Within GGA-PBE, Pb2ZrSnO6 (#99) is found to have a density of 8.198 g/cm³, a mean distance to the nearest neighbour of 2.159 Å, a lattice constant a of 5.864 Å, a lattice constant c of 4.244 Å and a shortest distance from Pb to another atom of 2.608 Å.
Within GGA-PBEsol, Pb2HgSTe2 (#156) is found to have a density of 6.595 g/cm³, a mean distance to the nearest neighbour of 2.827 Å, a lattice constant a of 4.543 Å, a lattice constant c of 12.71 Å and a mean distance from the Pb site to its 4 nearest neighbours of 3.019 Å.
LiBiO3 (R-3) was studied in GGA-PBEsol, where its density equals 7.042 g/cm³, its mean distance to the nearest neighbour equals 2.098 Å, its lattice constant a equals 5.467 Å and its shortest distance from Bi to another atom equals 2.098 Å.
Within GGA-PBEsol, MgAl4GeN6 (#8) is found to have a density of 3.669 g/cm³, a mean distance to the nearest neighbour of 1.877 Å, a lattice constant a of 5.466 Å, a lattice constant b of 9.472 Å, a lattice constant c of 5.051 Å and a β of the conventional cell of 90.05 °.
Within GGA-PBE, PtFe5 (#65) is found to have a density of 10.40 g/cm³, a mean distance to the nearest neighbour of 2.510 Å, a lattice constant a of 4.128 Å, a lattice constant b of 8.895 Å, a lattice constant c of 4.126 Å and a mean distance from the Fe site to its 12 nearest neighbours of 2.663 Å.
Within GGA-PBEsol, Zn3Pt3Si2 (#47) is found to have a density of 12.45 g/cm³, a mean distance to the nearest neighbour of 2.633 Å, a lattice constant a of 3.917 Å, a lattice constant b of 3.989 Å, a lattice constant c of 7.147 Å and a mean distance from the Zn site to its 12 nearest neighbours of 2.711 Å.
Within r²SCAN, SrAl2PbO6 (#123) is found to have a density of 6.888 g/cm³, a mean distance to the nearest neighbour of 2.033 Å, a lattice constant a of 3.786 Å, a lattice constant c of 7.481 Å and a mean distance from the Pb site to its 12 nearest neighbours of 2.631 Å.
AgTaS3 (#161) was studied in GGA-PBEsol, where its density equals 6.530 g/cm³, its mean distance to the nearest neighbour equals 2.352 Å, its lattice constant a equals 6.343 Å, its lattice constant c equals 16.86 Å and its mean distance from the Ta site to its 6 nearest neighbours equals 2.453 Å. As measured, AgTaS3 (phase not stated) has a density of 6.82 g/cm³ (orthorhombic, layered).